{"formula": "extra O atom at an interstitial site near the amorphous Al2O3/amorphous InGaZnO4 interface", "case": "2.3 Å into the amorphous Al2O3 from interface 1, bonded to 1 Al + 1 In + 1 O at charge +1, bonded to 2 Al + 1 In at charge -2", "xc": "r²SCAN", "remark": "one site in one model; the glass itself may hold the carrier; includes a wider rearrangement of the stack; not converged with the cell's size; the same calculation in HSE06 missed its lab check", "transition level above valence band of amorphous InGaZnO4 (0/-2) [eV]": 0.72}
{"formula": "Al_Ga+F near the a-SiO2/a-InGaZnO4 interface (model 2)", "case": "at a depth of 4.1 Å in amorphous InGaZnO4 from interface 1", "xc": "TASK", "remark": "one site in one model; one charge is only metastable; the glass itself may hold the carrier; includes a wider rearrangement of the stack; the same calculation in HSE06 missed its lab check", "transition level above valence band of amorphous InGaZnO4 (+1/-1) [eV]": -0.09, "transition level above valence band of amorphous InGaZnO4 (0/-1) [eV]": -0.51}